Pd4Pt4Al (I4/mmm, #139)
functional: DFT (r2SCAN)
ρλ product along the least favorable axis: 7.39 ×10⁻¹⁶ Ω m²

AuIBr (P-1, #2)
functional: hybrid DFT (HSE06)
calculated E_gap: 0.0 eV

Cs2KCrCl6 (Fm-3m)
functional: r2SCAN+U+rVV10
electron band mass: 9.50 m_0

CaRuZn3 (Cmcm, #63)
functional: DFT (r2SCAN)
modulus of the ruthenium nuclear quadrupole coupling e²Qq/h: 25.6 MHz
highest pure quadrupole resonance frequency of ruthenium: 7.61 MHz

Cs3ErSc2Te6 (C2/m, #12)
functional: r2SCAN+rVV10
electron mass parallel to the a-axis: 0.50 m_0
effective electron mass in the b direction: 0.50 m_0
effective electron mass along c*: 0.76 m_0

Sr4Hf3TiO12 (P-1, #2)
functional: DFT (r2SCAN)
electron mass parallel to the a-axis: 0.60 m_0
effective electron mass in the b direction: 0.65 m_0

Sc5Ga2Sb2 (Cmce, #64)
functional: DFT (r2SCAN)
atomic volume: 22 Å3/atom

GeSeBr2 (Pnna, #52)
functional: r2SCAN+rVV10 shifted to the HSE06 gap
index of refraction along a at a wavelength of 589 nm: 2.21
nb(589 nm): 2.19
refractive index nc at 589 nm: 2.14